Simulation summary

At the r2SCAN+rVV10 level, CsScSe₂ in R3̄m, No. 166 shows a net spin moment of 0.00 μB per atom. At the r2SCAN meta-GGA level, NiV₄S₈ in C2/m, No. 12 shows a net spin moment of 0.00 μB per atom. According to r2SCAN+U, MnInPO4 in Pna21 has a net spin moment of 0.00 μB per atom. According to r2SCAN meta-GGA, LiTl₄F₅ in I4/m, No. 87 has a net spin moment of 0.00 μB per atom. At the r2SCAN meta-GGA level, Ti₁₆Ru₁₅Sb in R3m, No. 160 shows a net spin moment of 0.00 μB per atom. At the r2SCAN+rVV10 level, Y₂Zr₅O₁₂S in P2₁/m, No. 11 shows a net spin moment of 0.00 μB per atom. At the r2SCAN+rVV10 level, MgS₅Br₄ in P1, No. 1 shows a net spin moment of 0.00 μB per atom. At the r2SCAN+rVV10 level, Tb7MnBr12 in R-3 (remark: 4f moments left out) shows a net spin moment of 0.00 μB per atom. According to r2SCAN meta-GGA, Li₄CdGe₂TeSe₆ in C2, No. 5 has a net spin moment of 0.00 μB per atom. At the r2SCAN+rVV10 level, Ba₈Pt₃P in R3̄m, No. 166 shows a net spin moment of 0.00 μB per atom. According to r2SCAN+rVV10, GaS in C2/c has a net spin moment of 0.00 μB per atom. According to r2SCAN meta-GGA, Sn₂Nb₂O₇ in C2/m, No. 12 has a net spin moment of 0.00 μB per atom.